DFT results

| Formula | Symmetry | Method | Remark | Highest zone-center phonon [cm⁻¹] |
|---|---|---|---|---|
| cesium cadmium iridium chloride (CsCdIrCl6) | P312 | r2SCAN meta-GGA | without LO-TO splitting | 322 |
| Ba6NiCu | P-31c | PET-OMat-S (machine-learned potential) | without LO-TO splitting | 108 |